DFT results

Pd4HgIn3 (space group Im-3m) by r²SCAN => hyperbolic bandwidth 0.00 eV, CIELAB chroma 16, L* 70, a* 16, b* -1, lowest of the three principal plasma energies 7.38 eV
Ag2Hg(CN)2Br2 (space group P4mm) by r2SCAN+rVV10 => net magnetization 0.00 μB/atom
(HF)3(NF3) (space group P1) by r2SCAN+D3 => density ρ 1.75 g/cm³
RuH (space group Fm-3m) by r²SCAN => net magnetization 0.00 μB/atom